Simulation summary

At1 Bi1 [C2/m], As_{Bi} center (3-fold site), site fraction 1/12 | PET-MAD-S 1.6+D3(BJ) (machine-learned potential) | substitution energy E_sub: 0.18 eV
Au2 Cu1 Pd2 [C2/m], (110) face, 10.6 Å thick film | EAM (force field) | γ_surf: 1.54 J/m^2
Ag3 Al2 Ga1 [Pmmn], (010) face, 13.1 Å thick film | r2SCAN | computed VBM–CBM gap: 0.00 eV
Cr1 F8 Sc2 [C2/m] | PBEsol+U | total magnetic moment per atom: 0.36 Bohr magnetons per atom
Cu2 Mn1 Se4 Si1 [I-42m], neutral V_{Cu} center, periodic cell with 32 atoms | PBEsol | total magnetization of the cell: 19 Bohr magnetons | max. atomic spin moment ms: 4.135 Bohr magnetons
In2Al2AsSb3 [C2] | HSE06 | computed widest DOS gap near the Fermi level EF: 1.089 eV | computed E_LUMO − E_HOMO: 1.089 eV
Al4 Cu1 Rh3 [Pmmm], neutral V_{Al} center (next to 4 Cu and 4 Rh), 32-atom supercell, referenced to the pure elements | r2SCAN+D3(BJ)-ATM | E_f: 2.34 eV
Sb1 Sc2 Se1 [C2/m] | r2SCAN | bulk modulus K: 76 GPa
Al4NP3 [R3m] | r2SCAN | CBM effective mass: 0.23 m_0
Hf1 In1 Pt1 Rh1 [I-4m2], (100) face, 4.2 Å thick film | PBEsol | electronic density of states near the Fermi level (within about 0.2 eV): 0.425 states/eV per atom
In2B5N7 [Cm], Cd substituting for In (site 2 of 2), 16.7% Cd | HSE06 (remark: doubtful: the cells may differ in a second way, such as a distortion that only some of them made, so their differences needn't come from the stated change) | computed widest DOS gap near the Fermi level EF: 1.072 eV
Mg2 O4 Zr1 [C2/m], neutral V_{Zr} center, periodic cell with 42 atoms | HSE06 | computed widest DOS gap near the Fermi level EF: 2.986 eV | computed E_LUMO − E_HOMO: 0.983 eV | total magnetization of the cell: 4 Bohr magnetons | max. atomic spin moment ms: 0.795 Bohr magnetons